Computed values

Al4RhMg2Ge2 (I4/mmm, No. 139)
functional: DFT (r2SCAN)
resistivity–mean free path product along the worst axis: 99.9 ×10⁻¹⁶ Ω m²

MoNb4Si3 (I4/mcm, No. 140)
functional: DFT (r2SCAN)
resistivity–mean free path product along the worst axis: 23.4 ×10⁻¹⁶ Ω m²

AlZnSrBa (R3m, No. 160)
functional: r²SCAN+rVV10
resistivity–mean free path product along the worst axis: 65.8 ×10⁻¹⁶ Ω m²
spin polarisation of the current: -15 %

Ag2Pd4Ba3 (C2/m, No. 12)
functional: DFT (r2SCAN)
resistivity–mean free path product along the worst axis: 39.4 ×10⁻¹⁶ Ω m²

Pd2AgAu3 (Fddd)
functional: DFT (r2SCAN)
resistivity–mean free path product along the worst axis: 12.7 ×10⁻¹⁶ Ω m²

YSc5Al6 (Immm)
functional: DFT (r2SCAN)
resistivity–mean free path product along the worst axis: 25.5 ×10⁻¹⁶ Ω m²

Cu2Ni5Sb (I4/mmm, No. 139)
functional: DFT (r2SCAN)
resistivity–mean free path product along the worst axis: 12.7 ×10⁻¹⁶ Ω m²

Ca6Zn5Al (Cmmm)
functional: DFT (r2SCAN)
resistivity–mean free path product along the worst axis: 15.7 ×10⁻¹⁶ Ω m²

Nb2YBa3O9 (P-3m1, No. 164)
functional: DFT (r2SCAN)
resistivity–mean free path product along the worst axis: 335 ×10⁻¹⁶ Ω m²

Pd14NiFe (Amm2, No. 38)
functional: DFT (r2SCAN)
resistivity–mean free path product along the worst axis: 14.0 ×10⁻¹⁶ Ω m²
spin polarisation of the current: 33 %

AlFe2La2 (Cmmm, No. 65)
functional: DFT (r2SCAN)
resistivity–mean free path product along the worst axis: 55.5 ×10⁻¹⁶ Ω m²

TmRh2Ge2 (I4/mmm)
functional: DFT (r2SCAN)
resistivity–mean free path product along the worst axis: 20.4 ×10⁻¹⁶ Ω m²

CmTa2O7 (C2/m)
functional: DFT (r2SCAN)
resistivity–mean free path product along the worst axis: 294 ×10⁻¹⁶ Ω m²
spin polarisation of the current: 100 %

In2Pd4Hf3 (P-3m1, No. 164)
functional: DFT (r2SCAN)
resistivity–mean free path product along the worst axis: 33.0 ×10⁻¹⁶ Ω m²

Y3AsP2 (P-3m1, No. 164)
functional: DFT (r2SCAN)
resistivity–mean free path product along the worst axis: 100 ×10⁻¹⁶ Ω m²

Ga2InAu2 (P63/mmc, No. 194)
functional: DFT (r2SCAN)
resistivity–mean free path product along the worst axis: 23.8 ×10⁻¹⁶ Ω m²